First-principles data

Formula & Space group & Functional & Result \\
\hline
L21 Fe₂ZrSi & - & r2SCAN & Bader partial charge averaged over Fe sites -0.51 e; Bader partial charge averaged over Zr sites 1.41 e; Bader partial charge averaged over Si sites -0.39 e \\
La2Pd3CuSi4 & P-4m2 & r2SCAN & Bader partial charge averaged over La sites 1.58 e; Bader partial charge averaged over Pd sites -1.09 e; Bader partial charge averaged over Cu sites -0.23 e; Bader partial charge averaged over Si sites 0.09 e \\
C₈H₄IO₃Re & P2₁2₁2₁ & r2SCAN+rVV10 & Bader partial charge averaged over Re sites 1.30 e; Bader partial charge averaged over H sites 0.14 e; Bader partial charge averaged over C sites 0.20 e; Bader partial charge averaged over O sites -1.22 e; Bader partial charge averaged over I sites 0.21 e \\
Ba₄Au₂N & P2₁/m & r2SCAN & Bader partial charge averaged over Ba sites 1.15 e; Bader partial charge averaged over Au sites -1.39 e; Bader partial charge averaged over N sites -1.79 e \\
C12H13Br2N3Pd & P-1 & r2SCAN+rVV10 & Bader partial charge averaged over N sites -1.33 e; Bader partial charge averaged over H sites 0.08 e; Bader partial charge averaged over Pd sites 0.59 e; Bader partial charge averaged over C sites 0.28 e; Bader partial charge averaged over Br sites -0.52 e \\
YbMg₂Sb₂ & P3̄m1 & r2SCAN+rVV10 & Bader partial charge averaged over Yb sites 1.40 e; Bader partial charge averaged over Mg sites 1.56 e; Bader partial charge averaged over Sb sites -2.26 e \\
Sc₄AgAu₂Ga & R3̄m & r2SCAN & Bader partial charge averaged over Sc sites 1.59 e; Bader partial charge averaged over Ag sites -1.16 e; Bader partial charge averaged over Au sites -1.96 e; Bader partial charge averaged over Ga sites -1.27 e \\
Mg₂Cu₄Zn₃ & C2/m & r2SCAN & Bader partial charge averaged over Mg sites 1.57 e; Bader partial charge averaged over Cu sites -0.58 e; Bader partial charge averaged over Zn sites -0.28 e \\